HSEsol run on monoclinic HfO2 (space group P21/c), F on O's site next to Lu on Hf's site, in its lowest form at each charge (remark: the supercell may bias an open shell's anisotropy; not checked against measurements) finished: lowest principal value of the defect elastic dipole, q = +1, Fermi energy at the valence-band maximum (expansion positive) = 2.0 eV, intermediate principal value of the elastic dipole tensor (positive = expansive) for charge state +1, Fermi level at the VBM = 6.4 eV, maximum eigenvalue of the elastic dipole tensor Pij for q = +1 and EF = E_VBM (positive = expansive) = 7.1 eV
r2SCAN meta-GGA run on wurtzite aluminium nitride (space group P6₃mc), native nitrogen interstitial (Nᵢ), defect charge -1, Cs point symmetry finished: N–N bond length at the defect = 1.506 angstrom, total spin magnetic moment = 0 Bohr magnetons
harmonic transition-state theory on optB88-vdW//rev-vdW-DF2 run on splitting of surface-bound N₂H₄ into 2 surface-bound NH₂ fragments on ruthenium(0001) with a pre-existing fluorine coverage of 11.8 atoms per nm², 1.02 nm² of surface per periodic cell (remark: the same calculation in rev-vdW-DF2 missed its lab check on clean surfaces' barriers; any barrier to entering the layer is left out) finished: log10 of the probability of reaction per impinging gas molecule at 300 °C, provided the layer does not block it = 0.0
r2SCAN meta-GGA run on TiAl3 (space group I4/mmm), Br trapped at a vacancy of Al, the lowest of the inequivalent Al sites, Br next to 4 Ti and 8 Al finished: closest Br-Ti contact = 2.61 angstrom, closest Br-Al contact = 2.99 angstrom, Br offset from the closest perfect-lattice Al position (a vacancy) = 0.00 angstrom
G0W0@ωB97X-D3(BJ)//ωB97X-D3(BJ) run on gaseous Cu(O2CH)2, name: bis(formato)copper (remark: not checked against measurements) finished: IE of occupied level 19, numbered from the top with degenerate levels merged = 16.3 eV, IE of occupied level 20, numbered from the top with degenerate levels merged = 16.6 eV, IE of occupied level 21, numbered from the top with degenerate levels merged = 16.8 eV, IE of occupied level 22, numbered from the top with degenerate levels merged = 17.3 eV, IE of occupied level 23, numbered from the top with degenerate levels merged = 17.4 eV, IE of occupied level 24, numbered from the top with degenerate levels merged = 17.7 eV
CCSD(T) with measured sublimation enthalpies and rev-vdW-DF2's formation energy of the solid run on overall reaction Nb(CH₃)₃Cl₂(g) + (9/4) SiH₃CH₃(g) = NbSi₂(s) + (1/4) SiCl₂(g) + (21/4) CH₄(g) + (3/2) HCl(g) finished: ΔH(298 K) of reaction = -4.34 eV
r2SCAN ΔSCF on r2SCAN+rVV10 geometries run on α-cristobalite SiO₂(101) slab carrying 4.9 NH₂ per nm² of surface, Si atom (in Cl5Si2; bonded to 3 Cl and Si) of the adsorbed product of the step N-H* + Si2Cl6 → N-Si(SiCl3)Cl2* + HCl (SiCl3 = trichlorosilyl), adsorption density 0.61 nm⁻² (remark: not checked against measurements; one of several forms of this termination; the surface is metastable, as it has a lower form; the product may have lower forms) finished: ΔBE(Si 2p3/2) vs. Si bonded to 3 Cl and Si in Si₂Cl₆(g) = -1.65 eV, initial-state contribution to the Si 2p3/2 core-level shift relative to Si bonded to 3 Cl and Si in gas-phase Si₂Cl₆ = -0.98 eV, final-state contribution to the Si 2p3/2 core-level shift relative to Si bonded to 3 Cl and Si in gas-phase Si₂Cl₆ = -0.67 eV
r2SCAN on HSE06 geometries run on hexagonal gallium(III) nitride, boron dopant on a gallium site neighboring a phosphorus dopant on a nitrogen site (BGa–PN), charge +1, spin 1/2, about Cs symmetry, nucleus: B with 3 N at 1.57 to 1.58 Å and 1 P at 2.15 Å, part of the defect, 2.15 Å from the atom with the most spin (remark: this charge is never the stable one) finished: e²qQ/h for ¹¹B = 2.00 MHz, Voronoi spin population of the atom = 0.040 electrons